Computed values

- *N$_2$H$_4$ → *NH$_2$NH + *H on Ru(10-15) predosed with oxygen to 8.9 atoms nm⁻², cell cross-section 1.35 nm^2: rev-vdW-DF2 (remark: this method missed its lab check on clean surfaces' barriers; the layer rearranges into a higher form than its reference, and a lower one may exist; the search may have missed a lower arrangement of the layer) transition-state energy relative to the adsorbed reactant 1.35 eV, reverse E_a relative to isolated adsorbed products 0.75 eV, transition-state destabilization relative to the clean surface, both energies referenced to the gas (positive = less stable) 0.54 eV